Simulation summary

compound; space group; theory; result
Ga₈SbAs₇; F-43m, No. 216; HSE06; theoretical energy band gap 0.86 eV
SrZnAsF; P4/nmm, No. 129; r²SCAN; B0 60 GPa
NaIrGe; P4/nmm, No. 129; r²SCAN; total magnetic moment per atom 0.00 μB/atom
AgCuHgSiS₄; I-4, No. 82; r²SCAN; formation energy from the elements -0.46 eV per atom